DFT results

- a single Mn adatom at a B step (with a triangular microfacet) of Zn(0001): DFT-PBEsol (remark: the same calculation in r2SCAN+rVV10 missed its lab check on metal adatoms; the adatom is metastable, as it's lower once it enters or rearranges the surface) adsorption energy at the step's foot, from the free atom (negative if bound) -3.022 eV
- single Ni adatom at an A step (with a square microfacet) of Ag(111): r²SCAN+rVV10 (remark: this method missed its lab check on metal adatoms; functionals disagree on its spin) adsorption energy at the step's foot, from the free atom (negative if bound) -3.319 eV
- a single Cu adatom at an A step (with a square microfacet) of Ti(0001): RPBE (remark: the same calculation in r2SCAN+rVV10 missed its lab check on metal adatoms) adsorption energy at the step's foot, from the free atom (negative if bound) -3.511 eV
- a single Mg adatom at a B step (with a triangular microfacet) of Ru(0001): r²SCAN+rVV10 (remark: this method missed its lab check on metal adatoms; the slab's magnetism may be an artefact) adsorption energy at the step's foot, from the free atom (negative if bound) -3.084 eV